PBEsol on HSE06 geometries gives Pd on In's site in bixbyite In2O3 (Ia-3) (charge 0, spin 1/2, on the In site with 6 O at a mean 2.18 Å, about Ci symmetry, nucleus: In with 6 O at 2.14 to 2.24 Å, 3.35 Å from the atom with the most spin, mean of 2 alike, the higher in axial coupling's size of 2 such) (remark: rough, as it's sensitive to the k-mesh; the isotropic part lacks core polarization) a ¹¹⁵In isotropic hyperfine constant of -33.2 MHz and a ¹¹⁵In anisotropic HF coupling A_aniso (A∥ = A_iso + 2A_aniso) of 1.59 MHz.
rev-vdW-DF2 predicts that substitutional S on the Se site in a freestanding puckered GeSe monolayer has a favoured charge state q for EF in the middle of the gap of 0.00 e.
r2SCAN gives interstitial H near the HfO2/In-terminated InAs(001) interface (4.7 Å into the amorphous HfO2 from interface 2, the lower cation-terminated (001) face of InAs against HfO2, bonded to 1 O at charge +1, bonded to 2 Hf at charge -1) (remark: one site in one model; one charge is only metastable; the same calculation in HSE06 missed its lab check) a defect transition level (+1/0) above EV of InAs of 2.43 eV, a defect transition level (+1/-1) above EV of InAs of 0.88 eV and a defect transition level (0/-1) above EV of InAs of -0.67 eV.
r2SCAN+rVV10 + harmonic transition-state theory on rescaled rev-vdW-DF2 geometries and vibrations gives out-diffusion of carbon at the stepped (211) surface of rhodium (1.4 C atoms/nm², from its most stable site 2.15 to 4.3 Å deep to that up to 2.15 Å deep) (remark: the same calculation in rev-vdW-DF2 missed its lab check; the slab may have a lower magnetic state) a log₁₀ rate constant (s⁻¹) at 200 °C of -4.3, a log₁₀ rate constant (s⁻¹) at 300 °C of -1.3 and a log₁₀ rate constant (s⁻¹) at 400 °C of 0.8.